{"compound": "WMo3Te6S2", "space_group": "#6", "method": "PW91", "effective mass of electrons [m_0]": 0.62}
{"compound": "Al4MgZnO8", "space_group": "#216", "method": "PBE", "effective mass of electrons [m_0]": 0.35}
{"compound": "β-GaS", "system": "free-standing 2D crystal, 3 layers", "method": "r2SCAN+rVV10", "effective mass of electrons [m_0]": 0.52}
{"compound": "GaAl3Sb2As2", "space_group": "#6", "method": "r2SCAN", "effective mass of electrons [m_0]": 0.12}
{"compound": "Sn2PtS3Se3", "space_group": "#8", "method": "r2SCAN+rVV10", "effective mass of electrons [m_0]": 0.74}
{"compound": "BiTeI", "space_group": "P3m1", "system": "sheet, 2 layers", "method": "r2SCAN+D3(BJ)", "effective mass of electrons [m_0]": 0.30}
{"compound": "SrCa3Al6O13", "space_group": "#160", "method": "PBEsol", "effective mass of electrons [m_0]": 0.46}
{"compound": "1T-SnSe2", "space_group": "P-3m1", "system": "sheet, 4 layers", "method": "rev-vdW-DF2", "effective mass of electrons [m_0]": 0.32}